First-principles data

Fe3Co2Ni (P4/mmm) was studied in PET-OMat-S (machine-learned potential), where its bulk modulus equals 164 GPa.